Computed values

With PBEsol, we obtain for Sc2Nb2O7 (Fd-3m) a volume of 11.0 A^3/atom.